DFT results

hybrid DFT (HSE06) run on monoclinic AgCu9 (100) in C2/m, film thickness 8.1 Å finished: electron work function = 4.2 eV
vdW-DF-cx run on B4PAs2Sb in Pmm2, neutral As vacancy (site 1 of 2), 32-atom cell, from the pure elements (remark: doubtful: it includes the strain energy of another functional's geometry) finished: E_form = 5.6 eV
PET-OMat-S (machine-learned potential) run on Ta6Fe7 in R-3m finished: volume per atom = 14 Å³/atom
DFT (r2SCAN) run on Cs2SiH6 in Fm-3m, (110) surface, 5.9 Å film finished: surface energy γ = 0.2 J/m^2
DFT (PBEsol) run on CaCuBi in F-43m, (110) surface, 9.3 Å film finished: computed energy band gap = 0.0 eV
MEAM (force field) run on MnFe5Ni4 in P4mm finished: arithmetic mean of the Voigt and Reuss shear moduli = 61.36 GPa, Hill-averaged Young's modulus = 164.7 GPa, second-order elastic constant C11 = 301.2 GPa, second-order elastic constant C12 = 85.95 GPa, second-order elastic constant C13 = 131.1 GPa, second-order elastic constant C33 = 261.5 GPa
hybrid DFT (HSE06) run on CaMg5Al2 in C2/m finished: volume per atom = 23 Å³/atom
rMS-RPBEl run on orthorhombic BaHfS3 in Cmmm, point defect Bi_Hf, 1 of 6 replaced finished: total spin magnetic moment of the cell = 0.999 μB, highest spin moment of any atom = 0.124 μB